Calculated properties

Q: What does r2SCAN give for Br₃ClI₂Rb₂Zr (Fmm2, #42) (remark: doubtful)?
A: The conduction-band effective mass is 1.48 m0.

Q: What does PBEsol give for AsBe₂Li₂P (P6̄m2, #187)?
A: The conduction-band effective mass is 0.25 m0.

Task: estimate the r2SCAN result for Bi₃Ca₂Cd₂K₄Sb (Fmm2, #42).
Answer: conduction-band effective mass 0.09 m0

Q: What does mBJ give for CaPb2TeO6 (C2/m)?
A: The conduction-band effective mass is 0.47 m0.

Task: estimate the PBEsol result for LiCuInAlS4 (I-4).
Answer: conduction-band effective mass 0.24 m0

Q: What does r2SCAN+rVV10 give for O₂SnSr (Pmmn, #59)?
A: The conduction-band effective mass is 0.67 m0.

Task: estimate the mBJ result for ordered Sn₀.₅Si₀.₅Se₂ (I4̄, #82).
Answer: conduction-band effective mass 0.93 m0

Task: estimate the r2SCAN result for IrO₁₂Sm₆ (R3̄, #148) (remark: doubtful: the cell isn't fully relaxed).
Answer: conduction-band effective mass 2.86 m0